First-principles data

compound & case & functional & remark & Hf-O bond length (min) [Å] & Hf-O bond length (max) [Å] & r(Hf_surf–S_ads) [Å] \\
\hline
bare monoclinic HfO2(001) & surface Hf atom (bonded to 5 O, and to S of the adsorbate; 0.8 Å below the adsorbate-free surface's top heavy atom) beside intact adsorbed H2S, coverage 0.95 per nm² & r2SCAN+rVV10 & the surface is metastable, as it has a lower form; at best metastable, as a reacted form is lower & 1.98 & 2.31 & 2.75 \\